Calculated properties

| compound | space group | system | method | result |
|---|---|---|---|---|
| monoclinic In4CuO7 | #12 | external pressure of 4 GPa | HSE06 | density of states within about 0.4 eV of the Fermi energy 0.063 states/eV per atom |
| trigonal PdAu2CuIn2 | #156 | - | PET-OMat-S (machine-learned potential) | V/N 17.9 Å3/atom |
| rhombohedral Ta7Cr | #166 | - | PBEsol | calculated band gap E_g 0.00 eV |
| hexagonal EuNi5 | #191 | - | PBEsol | density of states within about 0.2 eV of the Fermi energy 2.095 states/eV per atom; spin polarization ratio near the Fermi energy 73.72 %; maximum spin magnetic moment on a single atom 6.377 μ_B |